HfO2 (monoclinic, P21/c) with an S anion-site fraction of 3.12% (fully relaxed Hf32O62S2 supercell) was studied in LDA (remark: not checked against measurements), where its shortest edge of the pseudocubic cell equals 5.063 Å, its middle edge of the pseudocubic cell equals 5.171 Å and its longest edge of the pseudocubic cell equals 5.198 Å.